DFT results

Crystal & Symmetry & Method & Calculated V(∂Eg^dir/∂V) [eV] & B [GPa] \\
\hline
Al₅Sb₃Te₃ & Pmm2 & r2SCAN+rVV10 & 1.72 & 41.3 \\